When an N atom (bonded to 3 Si at 1.73 to 1.79 Å; 5.7 Å into the amorphous Si3N4 from the interface at the metal face (0001) of Al0.25Ga0.75N) in a stack of polar-oriented Al₀.₂₅Ga₀.₇₅N with Si₃N₄ overlayers is calculated with HSE06 (remark: one small model of the interface), the ground-state N partial charge from intrinsic atomic orbitals is -1.11 e.
When an isolated pair of neutral P and Pt atoms (lowest electronic state found, relative to the separate atoms) is calculated with scalar-relativistic ωB97M-V (remark: not checked against measurements; lacks spin-orbit coupling, which matters here), the interatomic potential energy U(r) at r = 1 Å is 123.9 eV, the interatomic potential energy U(r) at r = 1.1 Å is 75.63 eV, the interatomic potential energy U(r) at r = 1.2 Å is 45.48 eV, the interatomic potential energy U(r) at r = 1.3 Å is 26.44 eV, the interatomic potential energy U(r) at r = 1.4 Å is 14.38 eV and the interatomic potential energy U(r) at r = 1.5 Å is 6.726 eV.
When the reaction LaCl2* + F* + SiCl4(g) → LaCl3* + SiFCl3(g) at a top La atom (originally bonded to 9 F) on LaF3(0001) (1.33 nm² cell) is calculated with rev-vdW-DF2//r2SCAN+rVV10 (remark: not checked against measurements), the reaction energy of the ligand uptake step is -0.55 eV.
We ran r2SCAN on HSE06 geometries on C at the Si position neighboring O at the N position in beta-Si₃N₄ (charge -2, spin 1/2, on the N site with 3 Si at a mean 1.74 Å, about C1 symmetry, nucleus: N with 1 C at 1.46 Å and 2 Si at 1.74 Å, 1.46 Å from the atom with the most spin) (remark: in a test radical the isotropic part was over 25% off the all-electron value) and found that its ¹⁴N isotropic hyperfine coupling constant is 1.55 MHz and its dipolar hyperfine coupling T of ¹⁴N (A∥ = A_iso + 2T) is 3.62 MHz.
When a layer of (CH₃)₃CN adsorbed on the (001) face of beta-Mo₂N terminated by both molybdenum and nitrogen (surface cell area 1.62 nm²) is calculated with optB88-vdW//rev-vdW-DF2 (remark: not checked against measurements; the surface itself rearranges; a forced packing, past saturation), the adlayer energy of formation normalized per adsorbate, 4.9 adsorbates per nm², reference gases CH₄, NH₃ and H₂ is 2.76 eV and the adlayer energy of formation normalized per adsorbate, 5.6 adsorbates per nm², reference gases CH₄, NH₃ and H₂ is 3.40 eV.
We ran RPBE//rev-vdW-DF2 on WCl₃ on W(110) (remark: the same calculation in rev-vdW-DF2 missed its lab check; some starts fell apart, so it may be short-lived) and found that its E_ads (negative if bound) is -4.24 eV and its reaction energy of formation from solid tungsten, gaseous HCl and gaseous H₂ is -2.76 eV.
We ran HSE06 on a substitutional Sc atom in Si-I (net magnetization 0 μB (q = +1), 1 μB (q = 0), metastable geometry for q = +1) (remark: a lower electronic state was found; one charge would lose its carrier to a band; other motions may carry the capture; one vibration describes it poorly; such barriers missed their lab check, and real ones can be far lower) and found that its Eb (Marcus), electron capture, q = +1 is 1.13 eV.
We ran PBE0-D3(BJ)//ωB97X-D3(BJ) on gaseous Ru(CO)3 (name: tricarbonylruthenium) and found that its ΔE_elec(triplet − singlet) is 0.33 eV.